{"formula": "CeCo4B", "sg": "P6/mmm", "xc": "DFT-r2SCAN", "magnetic moment [μB per atom]": 0.54, "observed": "saturation moment per atom 0.183 μB (CeCo4B type)"}
{"formula": "tetragonal MnCuAs", "sg": "P4/nmm", "xc": "DFT-r2SCAN", "average Bader volume of Mn [Å^3]": 12.3, "average Bader volume of Cu [Å^3]": 11.9, "average Bader volume of As [Å^3]": 21.1}